{"formula": "thermal-mode ALD Ru on Ru(0001) (precursor: RuOF4, co-reactant: CH3CH2OH)", "case": "doses: 10 Pa for 2 s then 100 Pa for 10 s, with 5 s purges", "xc": "a mean-field microkinetic model on rev-vdW-DF2 (worse than guessing on published processes)", "remark": "this model missed its lab check; no growth of Ru, with solid RuO2 favoured; that may be false, as this functional puts deposition too far uphill; not yet steady", "net GPC (Ru, 400 °C) [atoms/nm²]": 0.00}
{"formula": "thermal atomic layer deposition of RuSi from sequential pulses of RuH2(PF3)4 and then SiH3N(CH3)2 on the Ru/Si-terminated (110) surface of CsCl-type RuSi", "case": "doses: 10 Pa for 2 s then 100 Pa for 10 s, with 5 s purges", "xc": "a mean-field microkinetic model on optB88-vdW//rev-vdW-DF2 (worse than guessing on published processes)", "remark": "this model missed its lab check; growth from the precursor alone may be false; saturation is unsure, as dense layers rebuild the surface; no growth of RuSi, with solid C favoured; that may be false, as this functional puts deposition too far uphill; not yet steady", "net GPC (Ru, 100 °C) [atoms/nm²]": 0.0069, "net GPC (Si, 100 °C) [atoms/nm²]": 0.010, "net GPC (Ru, 200 °C) [atoms/nm²]": 0.053, "net GPC (Si, 200 °C) [atoms/nm²]": 0.079}